Computed values

[r2SCAN+rVV10] (11-20) face of 4H-SiC, initially bare, after uptake of 11.2 F per square nanometre, surface unit cell of 1.07 nm² (remark: a rebuilt layer, which a real surface needn't reach; from a provisional projection): mean ICOHP per F–Si bond, added F with 1 Si neighbours = -8.83 eV, mean fluorine–silicon bond order (ICOBI) for added fluorine bound to 1 Si = 0.67
[r2SCAN+rVV10] Si(111)-F surface with 3.5 nm⁻² of additional adsorbed F on top of one F per top Si atom, surface unit cell of 1.15 nm² (remark: a rebuilt layer, which a real surface needn't reach; from a provisional projection): mean ICOHP per F–Si bond, added F with 1 Si neighbours = -8.73 eV, mean fluorine–silicon bond order (ICOBI) for added fluorine bound to 1 Si = 0.69